Computed values

We ran r2SCAN+U on BaBi4Cu3O12 (Im-3) and found that its electrons per atom (filled shells, Cu 3d) is 9.2, its band centre from the Fermi level (filled shells, Cu 3d) is -4.25 eV, its electrons per atom (filled shells, O 2p) is 5.0 and its band centre from the Fermi level (filled shells, O 2p) is -3.50 eV.

We ran r2SCAN+U on Cl4TlU (C2/c) and found that its electron density of states mass is 3.0 m_e, its effective density of conduction states at 300 K is 1.3e+20 per cm³, its distance to the next conduction band of its spin is 1.30 eV, its distance to the conduction bottom of the other spin is 1.12 eV, its hole mass is 0.50 m_e and its hole density of states mass is 2.0 m_e.